We ran PBEsol on Ga5N3PAs in Imm2 and found that its incompressibility is 126 GPa.